According to DFT-HSE06, KAlSe2 (I-42d) has a volume of 29 Å³ per atom. According to DFT-r2SCAN, V3Si4Ge2 (C2) has a volume of 13 Å³ per atom.